- gaseous GeH(OH), name: hydrido(hydroxo)germanium: ωB97M-V//ωB97X-D3(BJ) change in the cation's energy on relaxing from the neutral's geometry -0.27 eV, change in the anion's energy on relaxing from the neutral's geometry -0.14 eV
- gaseous Mo(NtBu)(OH), name: (tert-butylimido)(hydroxo)molybdenum: ωB97M-V//ωB97X-D3(BJ) change in the cation's energy on relaxing from the neutral's geometry -0.41 eV, change in the anion's energy on relaxing from the neutral's geometry -0.05 eV
- gaseous 1,3-C4H6, name: 1,3-butadiene: ωB97M-V//ωB97X-D3(BJ) change in the cation's energy on relaxing from the neutral's geometry -0.20 eV
- gaseous MnCl(CO)5, name: pentacarbonylchloromanganese: ωB97M-V//ωB97X-D3(BJ) (remark: a ground state's spin is unsure) change in the cation's energy on relaxing from the neutral's geometry -0.47 eV
- gaseous CrCp, name: (cyclopentadienyl)chromium: ωB97M-V//ωB97X-D3(BJ) change in the cation's energy on relaxing from the neutral's geometry -0.15 eV, change in the anion's energy on relaxing from the neutral's geometry -0.04 eV
- gaseous AuMe(NH3), name: ammine(methyl)gold: ωB97M-V//ωB97X-D3(BJ) change in the cation's energy on relaxing from the neutral's geometry -0.10 eV
- gaseous GaCp, name: (cyclopentadienyl)gallium: ωB97M-V//ωB97X-D3(BJ) change in the cation's energy on relaxing from the neutral's geometry -0.56 eV
- gaseous Nb(O)Me, name: methyloxoniobium: ωB97M-V//ωB97X-D3(BJ) change in the cation's energy on relaxing from the neutral's geometry -0.09 eV
- gaseous W(OMe)3, name: trimethoxotungsten: ωB97M-V//ωB97X-D3(BJ) change in the cation's energy on relaxing from the neutral's geometry -0.91 eV
- gaseous MoO2FCl, name: chlorofluorodioxomolybdenum: ωB97M-V//ωB97X-D3(BJ) change in the cation's energy on relaxing from the neutral's geometry -0.35 eV, change in the anion's energy on relaxing from the neutral's geometry -0.78 eV
- gaseous Cu(OiPr), name: isopropoxocopper: ωB97M-V//ωB97X-D3(BJ) change in the cation's energy on relaxing from the neutral's geometry -0.16 eV, change in the anion's energy on relaxing from the neutral's geometry -0.06 eV
- gaseous ZrI, name: zirconium monoiodide: ωB97M-V//ωB97X-D3(BJ) (remark: a ground state's spin is unsure) change in the cation's energy on relaxing from the neutral's geometry -0.05 eV, change in the anion's energy on relaxing from the neutral's geometry -0.10 eV
- gaseous ZnCl2(NCMe), name: (acetonitrile)dichlorozinc: ωB97M-V//ωB97X-D3(BJ) change in the cation's energy on relaxing from the neutral's geometry -0.85 eV
- gaseous Si(NMe2)(OH), name: (dimethylamido)(hydroxo)silicon: ωB97M-V//ωB97X-D3(BJ) change in the cation's energy on relaxing from the neutral's geometry -0.48 eV
- gaseous TaCl3(OH), name: trichloro(hydroxo)tantalum: ωB97M-V//ωB97X-D3(BJ) change in the cation's energy on relaxing from the neutral's geometry -0.78 eV
- gaseous BF, name: boron monofluoride: ωB97M-V//ωB97X-D3(BJ) change in the cation's energy on relaxing from the neutral's geometry -0.10 eV